First-principles data

intermetallic NiCuAl2 (space group P4/mmm), under biaxial strain of +3.6% in the (001) plane by PW91 -> lowest ω_opt(Γ) (< 0 if imaginary) 146.3 1/cm